Simulation summary

crystal  space group  system  theory  result
LaPdGe (lanthanum palladium germanide)  I41md  (101) facet  r2SCAN  surface energy per unit area 1.23 J/m^2
CsAu2Ge2 (cesium gold germanide)  I4/mmm  (103) facet  PBE  surface energy per unit area 0.21 J/m^2
uranyl metaborate  C2/c  -  HSE06  calculated minimum direct band gap 4.77 eV
Bi3LaO4I4  Amm2  -  r²SCAN, averaged at 300 K  average hole effective mass 0.99 m₀
TiIn4Ge3O14  P21  -  r2SCAN  ΔE vs. competing phases 25 meV atom⁻¹
ThIF3  Pnma  -  HSE06  calculated band gap Eg 3.72 eV
Ni2ZrTe4 (nickel zirconium telluride)  P-3m1  -  r²SCAN+rVV10  magnetic moment 0.00 μ_B/atom
lead hafnate  Pna21  -  r2SCAN  crystallographic density Dx 10.21 g/cc; ΔE vs. competing phases 25 meV atom⁻¹; cohesive energy per atom 6.30 eV/atom